At the r²SCAN+rVV10 level, the etch step (*O)3SiF + COF2(g) → (*O)2SiF2 + *OCOF (COF2 breaking the Si-O back bond) on a-SiO2 (4.1 OH/nm²) (at the Si that starts bonded to F at 1.58, O at 1.60, O at 1.61 and O at 1.63 Å, whose 1.63 Å bond breaks, 1.45 nm² cell) (remark: this method missed its lab check on barriers; one patch of a glass that a learned potential made; one site of one small amorphous model; the reference surface relaxed to a lower form; the surface is metastable, as it has a lower form) shows an intrinsic activation barrier (referenced to the adsorbed reactants) of 1.86 eV, a saddle-point energy relative to the separated-reactant asymptote of 1.35 eV, a reverse activation energy of 3.11 eV and an effective activation energy Ea,eff (greatest rise from any state to any later state) of 1.86 eV.